According to DFT-r2SCAN, P substituting for Si (site 5 of 7) in Si7C (space group Pm) (3.57% P) has a density of states within about 0.4 eV of the Fermi level of 0.134 states/eV per atom.
According to SOGGA, a neutral antimony vacancy (V_Sb) (site 2 of 2) in In5AsSb4 (space group C2/m, #12) (30-site supercell) has a density of states within about 0.4 eV of the Fermi level of 0.518 states/eV per atom.
At the DFT-PBEsol level, a germanium dopant on an aluminum site (Ge_Al) in L21 AlFeCo2 (1-in-8 replacement) (remark: doubtful) shows a density of states within about 0.4 eV of the Fermi level of 0.505 states/eV per atom and a spin polarisation near the Fermi level of -17.41 %.
At the DFT-PBEsol level, Rh8AgW3 (space group P1, #1) (closely spaced dopants) shows a density of states within about 0.4 eV of the Fermi level of 0.704 states/eV per atom and an interaction energy of the pair (negative for attraction) of -0.121 eV.
At the r²SCAN+D3(BJ)-ATM level, a neutral Hf-on-Ta antisite in Hf3Ta2C5 (space group C2/m) (30-atom cell) shows a density of states within about 0.4 eV of the Fermi level of 0.224 states/eV per atom.
According to r²SCAN+SOC, Sc2SbTe (space group P4/mmm) (remark: doubtful) has a density of states within about 0.4 eV of the Fermi level of 0.501 states/eV per atom.
At the DFT-PBEsol level, a neutral phosphorus vacancy (V_P) in Sc3P (space group Pnma, #62) (32-site supercell) shows a density of states within about 0.4 eV of the Fermi level of 1.179 states/eV per atom.
According to vdW-DF-cx, NbTa4TiC6 (space group Pmm2, #25) has a density of states within about 0.4 eV of the Fermi level of 0.324 states/eV per atom.